Relaxed structures from a DFT study of these cases:
- a C dangling bond (backed by three C, a C on a Si site of the top layer) with added Br near the interface of SiO2 on the polar faces of 4H-SiC (model 4)
- a C dangling bond (backed by three C, a C on a Si site of the top layer) near the interface of SiO2 on the polar faces of 4H-SiC (model 4)

They can include metastable forms and reference structures, such as a clean host or a free molecule. Learned potentials proposed many of the starting structures, and made any amorphous part.

A periodic cell (BrC92H7O62Si118), relaxed in r2SCAN:
280
Lattice="11.0972 0 0 -0.4268 11.089 0 -0.2095 -0.4619 25.8273" pbc="T T T"
C 10.217 9.209 0.553
C 1.651 0.386 0.707
C 9.742 1.116 0.717
C 6.719 1.913 0.686
C 0.77 3.323 0.707
C 8.892 4.111 0.651
C 7.181 9.959 0.69
C 4.186 10.659 0.739
C 3.774 2.568 0.826
C 5.925 4.711 0.81
C 2.951 5.527 0.775
C -0.04 6.272 0.758
C 8.048 7.027 0.793
C 5.075 7.73 0.824
C 2.187 8.554 0.76
Si 6.319 0.147 1.256
Si 0.356 1.601 1.339
Si 8.456 2.364 1.299
Si 10.6 4.562 1.34
Si 1.683 6.781 1.3
Si 9.773 7.514 1.306
Si 0.808 9.74 1.306
Si 8.925 10.453 1.259
Si 3.354 0.835 1.372
Si 2.484 3.81 1.353
Si 7.632 5.298 1.372
Si 4.648 6.001 1.36
Si 6.774 8.233 1.383
Si 5.45 3.051 1.514
Si 3.845 8.965 1.511
C 6.351 0.123 3.195
C 0.365 1.593 3.23
C 8.473 2.343 3.212
C 10.606 4.551 3.234
C 1.664 6.784 3.216
C 9.767 7.518 3.215
C 0.797 9.719 3.211
C 8.914 10.456 3.182
C 3.357 0.84 3.262
C 5.479 3.054 3.347
C 2.493 3.807 3.252
C 7.627 5.288 3.262
C 4.657 6.012 3.262
C 6.777 8.251 3.266
C 3.811 8.98 3.344
Si 9.752 1.099 3.838
Si -0.052 6.285 3.844
Si 10.185 9.233 3.846
Si 7.204 9.981 3.845
Si 1.643 0.356 3.861
Si 6.781 1.827 3.883
Si 3.761 2.567 3.907
Si 0.785 3.318 3.865
Si 8.905 4.056 3.871
Si 5.926 4.793 3.908
Si 2.933 5.536 3.861
Si 8.063 7.019 3.87
Si 5.086 7.737 3.912
Si 2.077 8.492 3.878
Si 4.23 10.721 3.891
C 9.749 1.098 5.738
C 2.928 5.537 5.748
C -0.06 6.277 5.738
C 10.181 9.237 5.739
C 7.198 9.98 5.744
C 1.643 0.359 5.75
C 6.778 1.832 5.772
C 3.773 2.571 5.78
C 0.784 3.315 5.75
C 8.903 4.05 5.759
C 5.924 4.793 5.782
C 8.054 7.014 5.759
C 5.072 7.748 5.784
C 2.07 8.496 5.76
C 4.221 10.718 5.773
Si 8.052 0.604 6.4
Si 5.068 1.346 6.41
Si 2.063 2.089 6.39
Si 10.179 2.818 6.392
Si 7.202 3.558 6.407
Si 4.207 4.302 6.388
Si 1.217 5.041 6.371
Si 9.331 5.778 6.382
Si 6.346 6.517 6.405
Si 3.355 7.259 6.388
Si 0.36 8.003 6.38
Si 8.473 8.745 6.38
Si 5.497 9.481 6.402
Si 2.505 10.222 6.387
Si 10.603 10.961 6.377
C -0.069 -0.121 8.271
C 8.045 0.606 8.299
C 5.066 1.342 8.304
C 2.064 2.097 8.276
C 10.177 2.817 8.298
C 7.2 3.558 8.305
C 4.209 4.297 8.268
C 1.216 5.04 8.258
C 9.322 5.776 8.274
C 6.33 6.516 8.29
C 3.352 7.257 8.276
C 0.356 8.004 8.273
C 8.465 8.744 8.275
C 5.492 9.481 8.302
C 2.503 10.223 8.279
Si 1.645 0.374 8.885
Si 9.744 1.092 8.934
Si 6.77 1.837 8.94
Si 3.777 2.577 8.894
Si 0.785 3.329 8.913
Si 8.909 4.055 8.931
Si 5.909 4.787 8.91
Si 2.926 5.522 8.88
Si -0.064 6.266 8.882
Si 8.035 7.011 8.89
Si 5.054 7.755 8.916
Si 2.072 8.492 8.888
Si 10.171 9.247 8.889
Si 7.198 9.976 8.935
Si 4.207 10.704 8.934
C 1.645 0.386 10.754
C 9.732 1.089 10.841
C 6.766 1.84 10.84
C 3.777 2.57 10.768
C 0.781 3.336 10.812
C 8.91 4.06 10.835
C 5.898 4.781 10.795
C 2.928 5.506 10.75
C -0.062 6.265 10.754
C 8.025 7.011 10.759
C 5.047 7.757 10.81
C 2.069 8.486 10.763
C 10.172 9.252 10.767
C 7.194 9.98 10.84
C 4.203 10.698 10.841
Si 9.751 7.509 11.325
Si 3.349 0.867 11.416
Si 0.349 1.601 11.406
Si 5.458 3.056 11.441
Si 2.51 3.782 11.416
Si 7.602 5.284 11.415
Si 4.614 6.022 11.4
Si 1.656 6.741 11.355
Si 6.764 8.252 11.431
Si 0.797 9.747 11.35
Si 6.339 0.119 11.49
Si 8.469 2.344 11.491
Si 10.613 4.581 11.489
Si 3.747 8.966 11.471
Si 8.901 10.442 11.513
C 9.744 7.507 13.141
C 1.691 6.683 13.199
C 0.836 9.791 13.19
C 3.378 1.012 13.333
C 0.323 1.606 13.261
C 2.62 3.653 13.337
C 7.562 5.274 13.296
C 4.593 6.029 13.273
C 6.771 8.249 13.324
C 6.333 0.125 13.401
C 8.444 2.361 13.413
C 5.291 3.009 13.366
C 3.722 8.962 13.429
C 10.637 4.608 13.486
C 8.907 10.41 13.535
C 3.757 2.546 13.746
Si 8.093 7.018 13.819
Si 1.628 0.408 13.864
Si 5.81 4.785 13.904
Si 2.93 5.462 13.902
Si -0.007 6.475 13.935
Si 5.08 7.713 13.928
Si 1.894 8.419 13.924
Si 10.34 9.101 13.938
Si 9.749 1.101 13.999
Si 6.721 1.866 14.042
Si 0.819 3.275 13.965
Si 8.857 4.116 14.028
Si 4.174 10.726 13.973
Si 7.13 9.943 14.079
C 0.373 8.013 15.15
O 8.431 6.996 15.429
O 1.387 0.402 15.5
O 5.702 4.948 15.53
O 2.82 5.481 15.538
O 5.372 7.539 15.544
O 9.98 1.187 15.636
O 0.744 3.022 15.602
O 4.215 10.517 15.601
O 6.96 1.984 15.668
Br 3.762 2.442 15.722
O 8.622 4.373 15.654
O 6.78 9.907 15.717
Si 0.394 1.524 16.17
H 0.377 8.074 16.231
Si 8.471 5.771 16.497
Si 5.637 6.251 16.513
Si 5.437 10.218 16.622
Si 2.924 5.549 17.154
Si 6.745 1.888 17.271
O 7.066 6.065 17.313
O 9.805 5.78 17.399
O 6.108 0.44 17.532
O 1.465 6.157 17.549
O 4.335 6.322 17.478
O 0.531 1.46 17.753
O 5.722 3.036 17.766
O 4.931 9.195 17.796
O 3.232 4.213 18.03
O 8.07 1.906 18.227
Si -0.008 6.249 18.243
O -0.346 7.799 18.596
Si 4.528 3.527 18.745
Si 0.252 0.909 19.24
O 10.511 10.415 19.185
Si 4.6 9.645 19.331
O 3.926 -0.264 19.439
O 3.837 2.286 19.464
O 0.073 5.268 19.551
Si -0.003 8.981 19.646
O 10.151 1.822 19.849
Si 8.525 1.963 19.797
O 5.352 4.417 19.832
O 1.599 9.028 19.783
O 5.96 10.088 20.027
O 1.622 0.999 20.096
Si 3.239 0.993 20.172
O 2.285 6.493 20.24
O 4.057 8.398 20.221
O 7.909 3.379 20.35
Si 2.554 8.045 20.644
O 8.023 0.769 20.789
Si 1.118 5.474 20.753
Si 6.461 3.895 20.908
O 8.238 9.249 20.933
O -0.509 8.514 21.115
Si 7.088 10.36 21.108
O 1.842 4.169 21.393
O 5.84 2.577 21.607
O 3.667 1.086 21.746
O 8.605 6.744 21.746
Si 9.161 8.263 21.806
O 6.6 5.104 21.963
O 0.421 6.188 22.029
O 2.166 8.223 22.224
Si 4.591 2.156 22.521
O 6.573 10.075 22.622
Si 7.535 6.109 22.792
O 3.809 3.511 22.948
Si 2.467 4.375 22.896
Si 1.407 7.029 23.038
O 2.63 5.954 23.309
O 6.664 7.377 23.399
O 9.187 8.576 23.412
Si 6.265 8.945 23.745
O 5.213 1.535 23.892
O 8.297 5.194 23.935
O 7.661 2.563 24.048
O 4.656 9.024 23.953
O 2.983 -0.35 24.139
O 1.016 1.429 24.106
O 10.133 3.237 24.095
O 1.484 3.924 24.072
O -0.008 10.058 24.073
O 0.334 7.466 24.174
Si 10.381 8.681 24.515
Si 8.673 3.728 24.591
Si 1.486 0 24.677
Si 0.49 2.842 24.687
Si 6.281 2.277 24.861
Si 3.478 9.619 24.873
O 7.052 9.471 25.064
O 5.745 3.836 25.218
O 2.46 8.324 25.197
H 9.536 0.664 25.444
H 2.778 5.074 25.512
H -0.256 5.794 25.49
H 7.798 6.567 25.53
H 3.631 2.119 25.56
H 4.808 7.273 25.558

A periodic cell (BrC92H7O62Si118, charge +2), relaxed in r2SCAN:
280
Lattice="11.0972 0 0 -0.4268 11.089 0 -0.2095 -0.4619 25.8273" pbc="T T T"
C 10.216 9.206 0.545
C 8.887 4.112 0.643
C 1.648 0.385 0.697
C 9.739 1.118 0.706
C 6.715 1.914 0.68
C 0.764 3.322 0.699
C -0.045 6.271 0.748
C 2.189 8.554 0.744
C 7.18 9.956 0.669
C 4.186 10.66 0.73
C 3.769 2.569 0.816
C 5.923 4.706 0.793
C 2.948 5.527 0.765
C 8.045 7.028 0.783
C 5.07 7.729 0.815
Si 6.314 0.155 1.247
Si 8.923 10.457 1.248
Si 0.351 1.604 1.329
Si 8.45 2.369 1.289
Si 2.474 3.812 1.341
Si 10.593 4.562 1.33
Si 1.675 6.784 1.288
Si 9.769 7.519 1.297
Si 0.799 9.746 1.297
Si 3.346 0.838 1.362
Si 7.63 5.302 1.362
Si 4.641 6.004 1.353
Si 6.767 8.236 1.373
Si 5.441 3.05 1.504
Si 3.843 8.973 1.504
C 6.35 0.122 3.187
C 0.363 1.591 3.222
C 8.471 2.341 3.204
C 2.489 3.805 3.243
C 10.603 4.55 3.226
C 1.661 6.784 3.205
C 9.764 7.516 3.207
C 0.795 9.718 3.202
C 8.912 10.455 3.173
C 3.355 0.839 3.254
C 5.476 3.052 3.339
C 7.623 5.287 3.253
C 4.655 6.01 3.253
C 6.775 8.251 3.257
C 3.81 8.979 3.337
Si 9.752 1.095 3.833
Si -0.052 6.28 3.837
Si 10.185 9.228 3.839
Si 7.205 9.977 3.841
Si 1.644 0.353 3.855
Si 6.783 1.825 3.877
Si 3.761 2.565 3.901
Si 0.784 3.315 3.859
Si 8.905 4.051 3.864
Si 5.926 4.787 3.903
Si 2.933 5.532 3.854
Si 8.063 7.014 3.864
Si 5.088 7.732 3.906
Si 2.077 8.488 3.874
Si 4.231 10.718 3.886
C 1.64 0.358 5.744
C 9.746 1.098 5.734
C 0.78 3.314 5.745
C 2.924 5.537 5.741
C -0.064 6.278 5.732
C 10.177 9.237 5.732
C 7.195 9.98 5.74
C 6.774 1.832 5.766
C 3.769 2.571 5.775
C 8.899 4.051 5.752
C 5.92 4.793 5.777
C 8.05 7.015 5.753
C 5.069 7.748 5.778
C 2.066 8.495 5.755
C 4.219 10.718 5.767
Si 8.051 0.602 6.399
Si 5.066 1.344 6.407
Si 2.061 2.087 6.387
Si 10.177 2.816 6.39
Si 7.201 3.555 6.404
Si 4.205 4.299 6.385
Si 1.215 5.039 6.368
Si 9.33 5.775 6.378
Si 6.345 6.514 6.403
Si 3.354 7.257 6.386
Si 0.359 8 6.377
Si 8.472 8.742 6.378
Si 5.497 9.479 6.401
Si 2.504 10.221 6.384
Si 10.602 10.959 6.374
C 11.024 -0.12 8.267
C 8.04 0.606 8.296
C 5.061 1.342 8.301
C 2.059 2.099 8.272
C 10.172 2.818 8.294
C 7.196 3.558 8.301
C 4.204 4.297 8.264
C 1.211 5.041 8.254
C 9.318 5.777 8.27
C 6.326 6.517 8.285
C 3.347 7.258 8.272
C 0.351 8.005 8.269
C 8.46 8.745 8.273
C 5.488 9.481 8.299
C 2.499 10.224 8.274
Si 1.639 0.377 8.885
Si 9.738 1.094 8.936
Si 6.764 1.839 8.942
Si 3.771 2.58 8.895
Si 0.778 3.332 8.914
Si 8.902 4.058 8.933
Si 5.901 4.789 8.91
Si 2.919 5.525 8.882
Si -0.071 6.269 8.883
Si 8.029 7.014 8.891
Si 5.048 7.757 8.919
Si 2.066 8.496 8.889
Si 10.165 9.25 8.89
Si 7.192 9.978 8.938
Si 4.201 10.707 8.935
C 2.924 5.505 10.748
C 1.642 0.385 10.751
C 9.728 1.088 10.839
C 6.763 1.839 10.839
C 3.774 2.569 10.766
C 0.776 3.337 10.81
C 8.907 4.06 10.834
C 5.894 4.78 10.792
C -0.065 6.264 10.754
C 8.021 7.01 10.758
C 5.044 7.756 10.81
C 2.066 8.485 10.762
C 10.168 9.252 10.765
C 7.192 9.979 10.839
C 4.2 10.696 10.84
Si 9.744 7.512 11.331
Si 3.343 0.869 11.421
Si 0.344 1.605 11.411
Si 5.45 3.058 11.447
Si 2.503 3.784 11.423
Si 7.593 5.286 11.421
Si 4.606 6.024 11.407
Si 1.65 6.744 11.362
Si 6.757 8.254 11.439
Si 0.792 9.751 11.355
Si 6.332 0.122 11.498
Si 8.463 2.346 11.498
Si 10.607 4.583 11.499
Si 3.74 8.968 11.479
Si 8.894 10.445 11.523
C 9.741 7.506 13.143
C 1.689 6.683 13.2
C 0.834 9.792 13.191
C 3.376 1.011 13.332
C 0.321 1.606 13.26
C 2.616 3.653 13.336
C 7.555 5.272 13.297
C 4.587 6.026 13.274
C 6.767 8.248 13.325
C 6.329 0.126 13.401
C 8.443 2.361 13.414
C 5.287 3.007 13.365
C 3.717 8.959 13.429
C 10.632 4.609 13.488
C 8.901 10.41 13.533
C 3.76 2.538 13.754
Si 8.092 7.012 13.832
Si 1.628 0.405 13.876
Si 5.809 4.78 13.918
Si 2.928 5.456 13.917
Si -0.006 6.471 13.947
Si 5.08 7.706 13.941
Si 1.892 8.413 13.935
Si 9.752 1.099 14.01
Si 0.82 3.272 13.976
Si 8.855 4.113 14.042
Si 10.345 9.094 13.95
Si 4.173 10.719 13.986
Si 6.724 1.863 14.058
Si 7.129 9.938 14.094
C 0.375 8.008 15.156
O 8.433 6.99 15.433
O 1.383 0.401 15.503
O 5.695 4.948 15.536
O 2.814 5.478 15.543
O 5.374 7.533 15.549
O 9.981 1.187 15.64
O 0.745 3.019 15.606
O 4.214 10.509 15.606
O 6.961 1.985 15.673
Br 3.764 2.439 15.718
O 8.612 4.372 15.657
O 6.776 9.904 15.719
Si 0.392 1.523 16.188
H 0.379 8.068 16.237
Si 8.468 5.768 16.512
Si 5.631 6.248 16.529
Si 5.434 10.214 16.638
Si 2.915 5.546 17.167
Si 6.744 1.891 17.284
O 7.062 6.063 17.318
O 9.808 5.773 17.394
O 6.106 0.441 17.531
O 1.457 6.155 17.548
O 4.325 6.323 17.482
O 0.534 1.458 17.764
O 5.71 3.035 17.759
O 4.932 9.187 17.801
O 3.228 4.204 18.025
O 8.069 1.911 18.231
Si -0.013 6.245 18.252
O -0.355 7.795 18.594
Si 4.522 3.52 18.752
O 10.505 10.412 19.187
Si 0.248 0.904 19.253
Si 4.593 9.638 19.338
O 3.916 -0.274 19.431
O 3.833 2.277 19.465
O 0.066 5.257 19.552
Si -0.008 8.977 19.645
Si 8.527 1.967 19.803
O 5.348 4.411 19.833
O 1.594 9.019 19.781
O 10.15 1.826 19.853
O 5.949 10.096 20.03
O 1.617 0.992 20.106
Si 3.233 0.982 20.172
O 2.277 6.484 20.242
O 4.053 8.389 20.226
O 7.908 3.383 20.354
Si 2.548 8.037 20.642
O 8.023 0.771 20.791
Si 1.111 5.462 20.753
Si 6.457 3.891 20.908
O 8.229 9.246 20.928
O -0.513 8.507 21.115
Si 7.085 10.364 21.102
O 1.84 4.16 21.395
O 5.841 2.57 21.608
O 3.666 1.074 21.746
O 8.594 6.739 21.737
Si 9.153 8.257 21.794
O 6.588 5.096 21.971
O 0.412 6.173 22.032
O 2.159 8.217 22.224
Si 4.587 2.149 22.511
O 6.571 10.078 22.62
Si 7.527 6.106 22.782
Si 2.472 4.371 22.891
O 3.811 3.503 22.951
Si 1.402 7.018 23.027
O 2.628 5.949 23.313
O 6.662 7.374 23.406
O 9.178 8.565 23.407
Si 6.265 8.941 23.729
O 5.205 1.528 23.891
O 8.29 5.2 23.937
O 7.66 2.561 24.045
O 4.657 9.016 23.957
O 2.98 -0.349 24.133
O 1.003 1.425 24.099
O 10.132 3.245 24.09
O 1.497 3.919 24.08
O -0.012 10.051 24.067
O 0.337 7.458 24.178
Si 10.379 8.67 24.494
Si 8.67 3.733 24.573
Si 1.48 -0.002 24.658
Si 0.488 2.843 24.67
Si 6.276 2.274 24.843
Si 3.476 9.622 24.856
O 7.046 9.479 25.059
O 5.745 3.838 25.214
O 2.454 8.328 25.197
H 9.534 0.665 25.433
H 3.627 2.118 25.549
H 2.773 5.076 25.501
H -0.258 5.793 25.48
H 7.797 6.564 25.52
H 4.804 7.273 25.549

A periodic cell (BrC92H7O62Si118, charge +1, net moment 1 μB), relaxed in r2SCAN:
280
Lattice="11.0972 0 0 -0.4268 11.089 0 -0.2095 -0.4619 25.8273" pbc="T T T"
C 10.218 9.208 0.549
C 8.891 4.112 0.648
C 1.651 0.386 0.703
C 9.742 1.117 0.712
C 6.719 1.914 0.684
C 0.769 3.323 0.703
C 7.182 9.959 0.681
C 4.187 10.66 0.736
C 3.773 2.569 0.822
C 5.926 4.709 0.803
C 2.951 5.528 0.77
C -0.041 6.272 0.753
C 8.049 7.028 0.789
C 5.074 7.73 0.82
C 2.189 8.555 0.754
Si 6.318 0.151 1.251
Si 0.356 1.603 1.334
Si 8.455 2.367 1.294
Si 2.481 3.811 1.347
Si 10.599 4.562 1.335
Si 1.681 6.783 1.294
Si 9.773 7.517 1.301
Si 0.806 9.744 1.302
Si 8.926 10.455 1.253
Si 3.352 0.837 1.367
Si 7.633 5.3 1.367
Si 4.646 6.003 1.356
Si 6.772 8.235 1.378
Si 5.447 3.051 1.509
Si 3.846 8.969 1.507
C 6.353 0.123 3.191
C 0.366 1.592 3.226
C 8.474 2.342 3.208
C 2.493 3.806 3.248
C 10.606 4.551 3.231
C 1.664 6.784 3.211
C 9.767 7.518 3.211
C 0.798 9.719 3.207
C 8.915 10.456 3.178
C 3.358 0.84 3.259
C 5.479 3.054 3.344
C 7.627 5.288 3.258
C 4.658 6.011 3.258
C 6.778 8.251 3.262
C 3.812 8.98 3.341
Si 9.754 1.097 3.835
Si -0.05 6.283 3.841
Si 10.187 9.231 3.843
Si 7.206 9.979 3.843
Si 1.645 0.355 3.858
Si 6.784 1.826 3.88
Si 3.762 2.567 3.904
Si 0.786 3.317 3.862
Si 8.907 4.054 3.867
Si 5.928 4.79 3.905
Si 2.935 5.534 3.857
Si 8.065 7.017 3.867
Si 5.089 7.735 3.909
Si 2.079 8.491 3.876
Si 4.232 10.72 3.889
C 1.643 0.359 5.748
C 9.749 1.099 5.736
C 0.784 3.315 5.748
C 2.928 5.537 5.745
C -0.06 6.278 5.735
C 10.181 9.237 5.736
C 7.199 9.98 5.742
C 6.778 1.832 5.769
C 3.773 2.572 5.778
C 8.903 4.051 5.756
C 5.924 4.794 5.779
C 8.054 7.015 5.756
C 5.073 7.748 5.781
C 2.07 8.496 5.758
C 4.222 10.719 5.77
Si 8.054 0.604 6.4
Si 5.069 1.345 6.409
Si 2.064 2.088 6.389
Si 10.18 2.817 6.392
Si 7.204 3.557 6.406
Si 4.208 4.301 6.386
Si 1.218 5.04 6.37
Si 9.333 5.777 6.38
Si 6.348 6.516 6.405
Si 3.356 7.259 6.388
Si 0.361 8.002 6.379
Si 8.475 8.744 6.379
Si 5.499 9.481 6.401
Si 2.506 10.222 6.386
Si 10.604 10.96 6.376
C 11.028 -0.12 8.269
C 8.044 0.607 8.298
C 5.065 1.343 8.303
C 2.063 2.099 8.274
C 10.176 2.818 8.296
C 7.199 3.559 8.303
C 4.208 4.298 8.267
C 1.215 5.041 8.256
C 9.322 5.777 8.272
C 6.33 6.517 8.288
C 3.351 7.258 8.274
C 0.355 8.005 8.271
C 8.464 8.745 8.274
C 5.492 9.482 8.301
C 2.503 10.225 8.277
Si 1.643 0.377 8.886
Si 9.742 1.094 8.936
Si 6.768 1.839 8.942
Si 3.776 2.579 8.895
Si 0.783 3.331 8.914
Si 8.907 4.057 8.933
Si 5.906 4.789 8.91
Si 2.925 5.524 8.882
Si -0.066 6.269 8.883
Si 8.033 7.013 8.891
Si 5.052 7.757 8.918
Si 2.071 8.495 8.889
Si 10.169 9.249 8.89
Si 7.197 9.978 8.937
Si 4.206 10.706 8.935
C 2.928 5.506 10.749
C 1.645 0.386 10.752
C 9.732 1.089 10.84
C 6.766 1.84 10.839
C 3.777 2.57 10.767
C 0.78 3.337 10.811
C 8.91 4.061 10.835
C 5.898 4.781 10.793
C -0.061 6.265 10.754
C 8.025 7.011 10.759
C 5.047 7.757 10.81
C 2.069 8.487 10.763
C 10.172 9.253 10.766
C 7.195 9.98 10.84
C 4.203 10.697 10.84
Si 9.749 7.511 11.329
Si 3.348 0.869 11.419
Si 0.348 1.604 11.409
Si 5.456 3.057 11.444
Si 2.508 3.784 11.42
Si 7.599 5.286 11.419
Si 4.612 6.023 11.404
Si 1.654 6.743 11.36
Si 6.763 8.254 11.436
Si 0.796 9.749 11.354
Si 6.337 0.121 11.495
Si 8.468 2.346 11.495
Si 10.612 4.583 11.495
Si 3.746 8.968 11.476
Si 8.899 10.444 11.519
C 9.744 7.508 13.143
C 1.691 6.684 13.2
C 0.837 9.793 13.191
C 3.379 1.013 13.333
C 0.324 1.607 13.261
C 2.62 3.654 13.337
C 7.561 5.274 13.297
C 4.591 6.028 13.274
C 6.771 8.25 13.325
C 6.332 0.126 13.402
C 8.445 2.362 13.414
C 5.291 3.009 13.365
C 3.721 8.962 13.429
C 10.636 4.609 13.487
C 8.906 10.411 13.535
C 3.76 2.544 13.749
Si 8.094 7.016 13.825
Si 1.63 0.408 13.87
Si 5.811 4.784 13.911
Si 2.931 5.46 13.91
Si -0.005 6.474 13.942
Si 5.082 7.71 13.935
Si 1.894 8.417 13.93
Si 10.344 9.099 13.945
Si 9.752 1.101 14.005
Si 0.822 3.275 13.97
Si 8.858 4.116 14.035
Si 4.175 10.724 13.98
Si 6.723 1.866 14.05
Si 7.13 9.941 14.086
C 0.375 8.011 15.153
O 8.433 6.994 15.431
O 1.387 0.403 15.501
O 5.7 4.948 15.533
O 2.819 5.48 15.54
O 5.374 7.536 15.546
O 9.983 1.188 15.638
O 0.747 3.022 15.604
O 4.215 10.513 15.603
O 6.963 1.986 15.67
Br 3.765 2.441 15.72
O 8.618 4.373 15.656
O 6.779 9.907 15.719
Si 0.395 1.524 16.179
H 0.38 8.073 16.235
Si 8.471 5.77 16.505
Si 5.635 6.25 16.521
Si 5.436 10.218 16.63
Si 2.921 5.548 17.161
Si 6.745 1.891 17.277
O 7.065 6.065 17.315
O 9.808 5.777 17.397
O 6.106 0.443 17.53
O 1.463 6.157 17.549
O 4.332 6.323 17.48
O 0.535 1.46 17.758
O 5.718 3.038 17.762
O 4.934 9.193 17.799
O 3.231 4.209 18.028
O 8.07 1.908 18.229
Si -0.008 6.248 18.248
O -0.348 7.798 18.594
Si 4.527 3.524 18.748
Si 0.252 0.908 19.246
O 10.51 10.415 19.186
Si 4.598 9.643 19.335
O 3.921 -0.268 19.436
O 3.837 2.281 19.463
O 0.072 5.264 19.552
Si -0.004 8.98 19.646
O 10.152 1.825 19.849
Si 8.527 1.965 19.8
O 5.351 4.414 19.833
O 1.598 9.024 19.783
O 5.955 10.095 20.029
O 1.621 0.998 20.102
Si 3.237 0.989 20.172
O 2.283 6.49 20.242
O 4.057 8.395 20.224
O 7.909 3.381 20.352
Si 2.553 8.042 20.643
O 8.026 0.771 20.791
Si 1.116 5.469 20.754
Si 6.46 3.894 20.909
O 8.234 9.248 20.931
O -0.51 8.512 21.115
Si 7.088 10.363 21.106
O 1.843 4.166 21.394
O 5.842 2.575 21.608
O 3.668 1.082 21.746
O 8.602 6.742 21.742
Si 9.158 8.261 21.8
O 6.596 5.101 21.967
O 0.418 6.182 22.032
O 2.164 8.222 22.225
Si 4.591 2.154 22.517
O 6.574 10.078 22.622
Si 7.533 6.108 22.787
Si 2.47 4.374 22.894
O 3.811 3.508 22.951
Si 1.406 7.025 23.034
O 2.631 5.953 23.312
O 6.665 7.376 23.403
O 9.184 8.572 23.409
Si 6.268 8.944 23.738
O 5.21 1.533 23.892
O 8.295 5.198 23.937
O 7.662 2.563 24.047
O 4.659 9.021 23.956
O 2.983 -0.349 24.137
O 1.012 1.428 24.103
O 10.134 3.241 24.093
O 1.491 3.923 24.077
O -0.009 10.056 24.071
O 0.337 7.463 24.177
Si 10.381 8.677 24.505
Si 8.673 3.731 24.583
Si 1.485 -0.001 24.669
Si 0.49 2.843 24.679
Si 6.28 2.277 24.853
Si 3.479 9.621 24.865
O 7.052 9.476 25.062
O 5.746 3.837 25.217
O 2.46 8.326 25.198
H 9.537 0.665 25.439
H 2.777 5.075 25.507
H -0.255 5.794 25.486
H 7.8 6.566 25.526
H 3.631 2.119 25.555
H 4.808 7.274 25.554
